DFT results

crystal	symmetry	case	method	remark	result
(101̄0) hexagonal Ca₂YGa₆ surface	P6/mmm	12.7 Å thick film	PBEsol	doubtful	N(E) within ~0.2 eV of EF 0.489 states/eV per atom
(101̄0) trigonal Nb₆C₅N surface	P3̄1m	13.8 Å thick film	PBEsol	-	N(E) within ~0.2 eV of EF 0.545 states/eV per atom
(110) tetragonal BaMg surface	P4/mmm	12.2 Å thick film	PBEsol	-	N(E) within ~0.2 eV of EF 1.050 states/eV per atom
(110) tetragonal WRh₈ surface	I4/mmm	11.4 Å thick film	r2SCAN+D3(BJ)	-	N(E) within ~0.2 eV of EF 1.131 states/eV per atom
(010) orthorhombic TiTaNi₂Si₂ surface	Amm2	7.9 Å thick film	r²SCAN	-	N(E) within ~0.2 eV of EF 0.691 states/eV per atom
(110) tetragonal Y₅Zn surface	P4/mmm	10.0 Å thick film	r²SCAN	-	N(E) within ~0.2 eV of EF 1.564 states/eV per atom
hexagonal Hf₄C₂AsTe	P6̄m2	-	rev-vdW-DF2	-	N(E) within ~0.2 eV of EF 0.297 states/eV per atom
rhombohedral VTa₂NbC₄	R3̄m	-	HSE06	-	N(E) within ~0.2 eV of EF 0.313 states/eV per atom
(101̄0) Ti₂InN MAX phase surface	-	7.9 Å thick film	r2SCAN+SOC	-	N(E) within ~0.2 eV of EF 0.851 states/eV per atom
Ni5Ge	C2/m	(100) surface, 7.4 Å film	r2SCAN+rVV10	-	N(E) within ~0.2 eV of EF 0.893 states/eV per atom; spin polarization around the Fermi energy -54.45 %; maximum local spin moment 0.650 μB
(101) tetragonal Sc₂Cu₂Bi surface	P4/mbm	6.7 Å thick film	PBEsol	-	N(E) within ~0.2 eV of EF 0.694 states/eV per atom
cubic Mg₂RhAu	Fm3̄m	-	r2SCAN+SOC	-	N(E) within ~0.2 eV of EF 0.466 states/eV per atom; mean carrier speed at the Fermi energy 5.794 10⁵ m/s
(001) monoclinic Rh₅NiIn₆ surface	P2/m	13.7 Å thick film	r2SCAN+rVV10	-	N(E) within ~0.2 eV of EF 0.397 states/eV per atom
(112̄0) hexagonal Mg₂PdAl surface	P6₃/mmc	10.9 Å thick film	r2SCAN+D3(BJ)-ATM	-	N(E) within ~0.2 eV of EF 0.482 states/eV per atom
(100) tetragonal CaNiPN surface	P4/nmm	7.2 Å thick film	HSEsol	-	N(E) within ~0.2 eV of EF 0.307 states/eV per atom
Zr4C2SbS	P-6m2	(11-20) surface, 6.8 Å film	vdW-DF2	-	N(E) within ~0.2 eV of EF 0.567 states/eV per atom
(101) tetragonal Sc₅Ru₄Pt surface	P4/mmm	6.2 Å thick film	HSEsol	-	N(E) within ~0.2 eV of EF 0.354 states/eV per atom
Sc3AgAl3Ge2	P-62m	(10-10) surface, 5.8 Å film	HSE06	-	N(E) within ~0.2 eV of EF 0.135 states/eV per atom
(101) tetragonal LaRu₂P₂ surface	I4/mmm	7.5 Å thick film	r²SCAN	-	N(E) within ~0.2 eV of EF 0.743 states/eV per atom
(100) tetragonal ordered W₀.₅Mo₀.₅ surface	P4/nmm	4.4 Å thick film	LDA	doubtful	N(E) within ~0.2 eV of EF 0.898 states/eV per atom
(101̄0) hexagonal WNi₃ surface	P6₃/mmc	8.7 Å thick film	PBEsol	-	N(E) within ~0.2 eV of EF 0.784 states/eV per atom
(101̄0) hexagonal Ni₃Sn surface	P6₃/mmc	13.6 Å thick film	WC	-	N(E) within ~0.2 eV of EF 0.925 states/eV per atom
(101̄1) rhombohedral Pt₂CuIn₄ surface	R3̄m	3.7 Å thick film	PBEsol	-	N(E) within ~0.2 eV of EF 0.528 states/eV per atom
tetragonal V₅Mo₄	I4/mmm	-	PBEsol	-	N(E) within ~0.2 eV of EF 0.880 states/eV per atom; Voigt–Reuss–Hill shear modulus 66.01 GPa; isotropic Young's modulus in the Voigt–Reuss–Hill (VRH) scheme 180.9 GPa; elastic constant C11 387.0 GPa; elastic constant C12 155.3 GPa; elastic constant C13 154.9 GPa